Simulation summary

formula; symmetry; case; functional; mean outward relaxation of the nearest neighbours around the defect [Å]; maximum host-atom displacement [Å]
ordered PbS0.5Se0.5; P4/mmm, no. 123; v_S^{0}, 32-atom cell; PBEsol; -0.071; 0.448
OsZr; Pm-3m, no. 221; Zr_Os^{0}, 32-atom cell; PBE; 0.054; 0.054
WMoSe4; P-6m2; neutral Mo vacancy, 24-atom cell; PBE+D3(BJ); -0.069; 0.069
GaAlPSb; R3m, no. 160; Ga_Al^{0}, 28-atom cell; PBE; 0.013; 0.026
Si5C3; P-43m, no. 215; Si_C^{0}, 32-atom cell; r²SCAN; 0.305; 0.315
In2AlSb3; P3m1, no. 156; v_In^{0} (site 1 of 4), 36-atom cell; PBE; -0.447; 0.458
In2Ga2As3Sb; Pm, no. 6; Ga_As^{0} (site 3 of 3), 32-atom cell; r²SCAN; -0.058; 0.075
AlGa2As3; I-4m2; neutral Al-on-Ga antisite, 54-atom cell; PBE; -0.012; 0.013
tantalum digermanide; P3_212, no. 153; v_Ge^{0}, 27-atom cell; PBEsol; -0.055; 0.228
Mg2SnSiN4; I-4, no. 82; Mg_Si^{0}, 32-atom cell; PBEsol; 0.259; 0.261
HfSiC2; Cmc2_1, no. 36; v_C^{0} (next to 3 Hf and 1 Si), under +1.5% of biaxial strain in the (10-10) plane (on the ordered crystal's own axes), 32-atom cell; PBEsol; -0.133; 0.217
ordered MoSe1.5Te0.5; P-3m1, no. 164; v_Te^{0}, 36-atom cell; PBE+D3(BJ); -0.057; 0.063
PtPdTe2Se2; Pm, no. 6; v_Te^{0} (next to 1 Pd and 2 Pt), 24-atom cell; PBEsol; 0.003; 0.152
aluminum tantalate; I4_1md, no. 109; Ta_Al^{0}, 36-atom cell; PBE; 0.080; 0.170
PbSn3O8; Cmmm, no. 65; v_O^{0} (site 1 of 3), 24-atom cell; PBEsol; -0.036; 0.600
CdZnSSe; R3m, no. 160; v_Cd^{0}, 28-atom cell; PBEsol; -0.196; 0.223
Pb2MgSeTe2; P3m1; neutral Pb vacancy (next to 6 Te), 24-atom cell; PBEsol; -0.050; 0.211
cesium hexaiodostannate double perovskite; -; v_I^{0}, 36-atom cell; r²SCAN; 0.269; 0.269
TaWMo2N4; P3m1, no. 156; v_Ta^{0}, 32-atom cell; PBEsol; 0.010; 0.088
Mg5ZnO6; C2/m, no. 12; v_O^{0} (next to 5 Mg and 1 Zn), 24-atom cell; PBE; -0.019; 0.519
InGa6AlN8; P-42m; neutral Ga vacancy (site 2 of 3), 32-atom cell; PBE; 0.275; 0.323
Al8P4Sb3As; R3m; neutral Al-on-P antisite (site 2 of 2), 32-atom cell; PBEsol; 0.074; 0.153
Li2HgI4; P-42m; neutral Hg vacancy, 28-atom cell; PBE; -0.485; 0.770
ScGaAl2P4; P4/mmm, no. 123; v_P^{0} (next to 4 Al, 1 Ga and 1 Sc), under +3% of biaxial strain in the (001) plane, 32-atom cell; r²SCAN; 0.185; 0.222
ordered Si0.5Ge0.5; Pm, no. 6; Ge_Si^{0} (site 4 of 4), 32-atom cell; PBEsol; 0.038; 0.040
A-lanthana; -; v_O^{0} (6-fold site), under +1.5% of biaxial strain in the (0001) plane, 30-atom cell; PBEsol; 0.071; 0.071
In3P2As; I-4m2, no. 119; As_In^{0} (next to 4 P), 30-atom cell; PBEsol; -0.032; 0.032
Ta2O2F3; C2/c; neutral Ta vacancy, 28-atom cell; PBE; 0.184; 0.519
In5Al2N7; C2; neutral In vacancy (site 1 of 3), 28-atom cell; PBEsol; 0.207; 0.251
ordered Ge0.5Si2.5N4; Pm, no. 6; v_N^{0} (site 6 of 8), 28-atom cell; PBE; -0.086; 0.187
NiAs-type nickel antimonide; -; v_Ni^{0}, 48-atom cell; PBE; -0.022; 0.066
ordered Ga0.5Al0.5P; P-4m2, no. 115; P_Al^{0}, 32-atom cell; PBE; 0.052; 0.052